Calculated properties

compound  system  functional  remark  result
Cl-terminated Si0.5Ge0.5(100)-(2×1) with one Cl per dimer atom  etch step (*Ge)2(*GeCl)SiCl + HCl(g) → (*Ge)2SiCl2 + *GeHCl (HCl breaking the Si-Ge dimer bond), site: Si, initial bonds: Cl 2.04 Å, Ge 2.38 Å, Ge 2.39 Å, Ge 2.46 Å, bond broken: 2.46 Å, cell area: 1.22 nm²  r²SCAN+rVV10  one random arrangement of the alloy  change in zero-point energy from the adsorbed reactant to the transition state -0.07 eV; zero-point energy correction to the TS energy with respect to the isolated reactants -0.04 eV; ZPE(adsorbed reactant state) − ZPE(separated reactants) 0.03 eV; ΔZPE of reaction, from isolated reactants to product 0.06 eV
α-cristobalite SiO2(101) with 4.9 single silanols per nm²  reaction O-Ta(NMe2)4* + H → O-Ta(NMe2)3* + HNMe2 (ligand's removal by a hydrogen atom; following O-H* + Ta(NMe2)5 → O-Ta(NMe2)4* + HNMe2; the grafted Ta is bonded to one O of the surface), 1.63 nm² cell  r²SCAN+rVV10  an electron probably moves on adsorption; the surface has already gained unpaired spins  difference in zero-point energy between the transition state and the adsorbed state -0.02 eV; change in the pre-reaction adsorption energy on including ZPE 0.15 eV
(2×1) Si(100) with one fluorine atom chemisorbed on each atom of the surface dimers  etch step (*Si)2(*SiF)SiF + HCl(g) → (*Si)2SiClF + *SiHF (HCl breaking the Si-Si dimer bond), 1.18 nm² surface cell  r²SCAN+rVV10  -  change in zero-point energy from the adsorbed reactant to the transition state -0.05 eV; zero-point energy correction to the TS energy with respect to the isolated reactants -0.02 eV; ZPE(adsorbed reactant state) − ZPE(separated reactants) 0.04 eV; ΔZPE of reaction, from isolated reactants to product 0.07 eV
β-Si3N4(0001) surface with 6.0 NH2 groups and 6.0 NH groups per nm²  etch step (*N)2(*NH)Si(SH) + HF(g) + H2O(g) → (*N)2(*NH)SiF + H2O(g) + H2S(g) (HF replacing SH, with H2O as the proton's relay), 1.50 nm² surface cell  r²SCAN+rVV10  a lower adsorbed state, with the proton already passed, may exist  change in zero-point energy from the adsorbed reactant to the transition state -0.04 eV; ZPE correction to the coadsorption energy of both molecules before reaction 0.19 eV
chlorinated monoclinic HfO2(-111) at 2.3 terminal plus 6.9 bridging Cl per nm²  etch step *HfCl3 + HCl(g) → *HfCl3-Cl + H (on 1 O) (HCl splitting its H-Cl bond), 1.31 nm² surface cell  r²SCAN+rVV10  includes the strain of a crowded layer  ZPVE correction to the activation barrier from the adsorbed state -0.04 eV; ZPE correction to the transition-state energy (vs. separated reactants) 0.00 eV; ZPE contribution to the adsorption energy of the unreacted adsorbed state 0.04 eV; ΔZPE of reaction (separated reactants → product) 0.14 eV
otherwise clean GaAs(111)A-2×2  reaction AsH3(g) + CH3* → AsH2* + CH4(g) (exchange with a surface group; the molecule's H atom bonds to the surface group's C atom, and the rest of the molecule stays on the surface) at a surface Ga atom, H adsorbed on a neighbouring As atom, 1.66 nm² slab cell  r²SCAN+rVV10  -  difference in zero-point energy between the transition state and the adsorbed state -0.07 eV; ZPE correction to the transition state energy, referenced to the separated reactants -0.02 eV; change in the pre-reaction adsorption energy on including ZPE 0.05 eV; change in the reaction energy on including ZPE, for separated reactants going to separated products 0.07 eV